We ran MACE-MPA-0 (machine-learned potential) on orthorhombic GeS in Pnma (remark: doubtful: it includes the strain energy of another functional's geometry) and found that its energy relative to the rock-salt phase is -61.03 meV/atom.
We ran r2SCAN on GeTe in P63mc (remark: doubtful: it includes the strain energy of another functional's geometry) and found that its energy relative to the rock-salt phase is 129.1 meV/atom.